Calculated properties

Cr3Ru (P4/mmm), (110) surface plane, d_slab = 4.0 Å by DFT-r2SCAN (remark: doubtful) → surface energy 2.30 J m-2
La3InO6 (Cmc21), substitutional cadmium on the indium site, 1/4 substitution by DFT-HSE06 → unit cell dimension a 9.502 Å, b 11.90 Å, length of lattice vector c 5.824 Å, mean dopant–neighbour distance over the 4 closest atoms 2.194 Å, atomic volume change ΔΩ/Ω0 0.703 %
Mn2Co2Ni5 (C2/m) by LAK → net magnetization 1.65 μB per atom
Ni3Sn (I4/mmm), (100) surface plane, d_slab = 5.6 Å by DFT-r2SCAN → surface energy 1.84 J m-2
MnCo4In3 (C2/m) by DFT-PBEsol → net magnetization 0.68 μB per atom
ordered OsSi0.75Ge0.25 (R3) by DFT-r2SCAN → directionally averaged hole effective mass (harmonic mean) 0.842 m0, median photon energy of the optical transitions 3.267 eV, ΔH_mix relative to OsGe (P213) and OsSi (P213) 10.17 meV/atom
Hf4FeGa (P4/mcc), substitutional lead on the gallium site, 1/4 substitution by DFT-PBEsol → mean density of states in a window of roughly ±0.4 eV centred on EF 1.112 states/eV per atom
Ba2AgO3 (Immm), substitutional sodium on the silver site, 1/5 substitution by r²SCAN+SOC (remark: doubtful: it includes the strain energy of another functional's geometry) → substitutional energy -1.36 eV
CuIrPt2Ni4Al8 (C2/m) by DFT-r2SCAN → mean density of states in a window of roughly ±0.4 eV centred on EF 0.395 states/eV per atom, ΔH_mix relative to IrPtNi2Al4 (R-3m) and CuPtNi2Al4 (R-3m) 2.018 meV/atom
Pb3SeTe2 (Immm), (001) surface plane, d_slab = 20.1 Å by WC → calculated min. direct gap 0.347 eV
ordered TaW0.5Mo0.5 (P4/mmm) by EAM (force field) → bulk elastic modulus 229 GPa
TiTaNbRu3 (P4mm) by DFT-PBEsol → mean density of states in a window of roughly ±0.4 eV centred on EF 0.755 states/eV per atom